Calculated properties

HSE (32% exact exchange) gives Sn-doped Al12Ga36N48 under +1% strain an energy over the unstrained binaries of 2 meV per cation.